| Crystal | Case | Theory | Remark | Open-circuit longitudinal sound velocity along the c axis [km s⁻¹] |
|---|---|---|---|---|
| wurtzite AlN with Be on 16.7% of the cation sites and Sn on 16.7% of the cation sites | stress-free, one quasi-random Al32Be8Sn8N48 cell | r²SCAN+rVV10 | - | 9.36 |
| wurtzite AlN co-doped with Mg (8.33% of cation sites) and Ti (8.33% of cation sites) | (0001) film, +1% epitaxial strain, one Al40Mg4Ti4N48 SQS supercell | r2SCAN | not checked against measurements | 9.99 |
| wurtzite GaN co-doped with Sr (4.17% of cation sites) and Si (4.17% of cation sites) | unstressed, disorder represented by a single Ga44Sr2Si2N48 quasirandom cell | LDA | not checked against measurements | 7.92 |
| layer-ordered wurtzite AlN with B on 8.33% of cation sites, all in every second (0001) cation layer | fully relaxed Al44B4N48 supercell | HSE06 | - | 11.32 |
| wurtzite AlN co-doped with Ca (16.7% of cation sites) and Si (16.7% of cation sites) | (0001) film, 0% epitaxial strain, one Al32Ca8Si8N48 SQS supercell | r2SCAN | not checked against measurements | 9.60 |
| wurtzite ZnO with Mg on 66.7% of the cation sites | (0001) film at +1% biaxial strain, one quasi-random Mg32Zn16O48 cell | LDA | not checked against measurements | 6.98 |
| wurtzite AlN with Cr on 4.17% of the cation sites | stress-free, one quasi-random Al46Cr2N48 cell | r²SCAN+rVV10 | - | 10.79 |
| wurtzite AlN with 8.33% In on the cation sublattice, the In atoms filling neighboring basal planes in turn | fully relaxed Al44In4N48 supercell | LDA | - | 10.16 |
| Cd-substituted wurtzite ZnO (25% cation-site substitution) | unstressed, disorder represented by a single Zn36Cd12O48 quasirandom cell | r²SCAN+rVV10 | not checked against measurements | 5.82 |
| Y-substituted wurtzite GaN (33.3% cation-site substitution) | (0001) film, +1% epitaxial strain, one Ga32Y16N48 SQS supercell | LDA | not checked against measurements | 6.44 |
| wurtzite Al0.75Sc0.25N in which Hf replaces 2.08% of the cations and C replaces 2.08% of the anions | unstressed, disorder represented by a single Al35Sc12HfCN47 quasirandom cell | HSE06 | - | 8.95 |
| wurtzite Al0.75Sc0.25N co-doped with Zn (8.33% of cation sites) and Ti (8.33% of cation sites) | unstressed, disorder represented by a single Al28Sc12Ti4Zn4N48 quasirandom cell | r²SCAN+rVV10 | - | 8.53 |
| wurtzite AlN co-doped with Mg (16.7% of cation sites) and Ta (8.33% of cation sites) | (0001) film, 0% epitaxial strain, one Al36Mg8Ta4N48 SQS supercell | r²SCAN+rVV10 | not checked against measurements | 8.92 |
| wurtzite AlN with Er on 25% of the cation sites | stress-free, one quasi-random Al36Er12N48 cell | r²SCAN+rVV10 | - | 7.51 |
| Be-substituted wurtzite Zn0.67Mg0.33O (8.33% cation-site substitution) | unstressed, disorder represented by a single Zn28Mg16Be4O48 quasirandom cell | HSE06 | not checked against measurements | 7.04 |
| Sc-substituted wurtzite AlN (41.7% cation-site substitution) | (0001) film, -2% epitaxial strain, one Al28Sc20N48 SQS supercell | LDA | not checked against measurements | 8.35 |
| wurtzite-type GaN | fully relaxed cell | PBEsol | not checked against measurements | 7.96 |
| wurtzite AlN co-doped with Be (4.17% of cation sites) and Hf (4.17% of cation sites) | unstressed, disorder represented by a single Al44Be2Hf2N48 quasirandom cell | LDA | - | 9.99 |
| Ga-substituted wurtzite Al0.75Sc0.25N (8.33% cation-site substitution) | unstressed, disorder represented by a single Al32Sc12Ga4N48 quasirandom cell | HSE06 | - | 9.09 |
| Lu-substituted wurtzite Ga0.75Sc0.25N (16.7% cation-site substitution) | unstressed, disorder represented by a single Ga28Sc12Lu8N48 quasirandom cell | HSE06 | not checked against measurements | 6.09 |
| wurtzite ZnO with Sr on 4.17% of the cation sites | stress-free, one quasi-random Zn46Sr2O48 cell | LDA | not checked against measurements | 6.38 |
| wurtzite GaN with Li on 8.33% of the cation sites and Nb on 8.33% of the cation sites | stress-free, one quasi-random Ga40Li4Nb4N48 cell | LDA | not checked against measurements | 7.08 |
| wurtzite GaN with B on 12.5% of the cation sites | stress-free, one quasi-random Ga42B6N48 cell | LDA | not checked against measurements | 8.40 |
| wurtzite GaN co-doped with Mg (8.33% of cation sites) and Sn (8.33% of cation sites) | unstressed, disorder represented by a single Ga40Mg4Sn4N48 quasirandom cell | r²SCAN+rVV10 | not checked against measurements | 7.80 |